alpha-AlF3 (R-3c), interstitial Ag by r2SCAN meta-GGA → shortest Ag–F separation, defect charge +2 2.06 angstrom